Calculated properties

Task: estimate the r2SCAN+rVV10 shifted to the HSE06 gap result for H1 N3 (Cc, #9).
Answer: refractive index n for 589 nm light polarised normal to (001) 1.40, refractive index n_b at 589 nm 1.98 and refractive index n_a at 589 nm 1.98

Q: What does r2SCAN give for Ca3 Cu6 Zn2 (Im-3m, #229)?
A: The interstitial electron count per f.u. is 0.27.